Sr2Au6GaSn (space group Pmmn) was studied in r2SCAN meta-GGA, where its atomic volume equals 23.9 Å³ per atom.
Within r2SCAN+U, PaUO4 (space group I41/amd) is found to have an atomic volume of 13.7 Å³ per atom.
CrV₃Se₆ (space group R3, No. 146) was studied in r2SCAN meta-GGA, where its atomic volume equals 20.1 Å³ per atom.
Within r2SCAN meta-GGA, LiBa₂PuO₆ (space group Fm-3m, No. 225) is found to have an atomic volume of 14.5 Å³ per atom.
PuSI (space group Pmmn, No. 59) was studied in r2SCAN+rVV10, where its atomic volume equals 35.8 Å³ per atom.
Ba₂NpO₂N₂ (space group I4/mmm, No. 139) was studied in r2SCAN meta-GGA, where its atomic volume equals 17.7 Å³ per atom.
Sc₆GaP₂Se₃ (space group C2/m, No. 12) was studied in r2SCAN meta-GGA, where its atomic volume equals 20.0 Å³ per atom.
Sr₃CrNb₂O₉ (space group P-3m1, No. 164) was studied in r2SCAN+U, where its atomic volume equals 12.6 Å³ per atom.
YNi₅Sb₃ (space group Cmcm, No. 63) was studied in r2SCAN meta-GGA, where its atomic volume equals 16.7 Å³ per atom.
Within r2SCAN meta-GGA, V₂Rh₃Pd₃ (space group Pmmm, No. 47) is found to have an atomic volume of 14.0 Å³ per atom.
Within r2SCAN meta-GGA, Y₃Ni₇P₄ (space group C2/m, No. 12) is found to have an atomic volume of 14.0 Å³ per atom.
Within r2SCAN meta-GGA, Hf₂Cr₄Ge₃C₃ (space group C2/c, No. 15) is found to have an atomic volume of 12.8 Å³ per atom.
Within r2SCAN meta-GGA, Sc₄MgRu₂Ga (space group R-3m, No. 166) is found to have an atomic volume of 18.0 Å³ per atom.
Within r2SCAN+rVV10, ordered La₃GeTe₁.₅Se₀.₅ (space group C2/m, No. 12) is found to have an atomic volume of 31.9 Å³ per atom.
Within r2SCAN+rVV10, RbNaBeI₄ (space group P2₁/m, No. 11) is found to have an atomic volume of 36.8 Å³ per atom.
Within r2SCAN+U, NiNbO₄ (space group I4₁md, No. 109) is found to have an atomic volume of 10.7 Å³ per atom.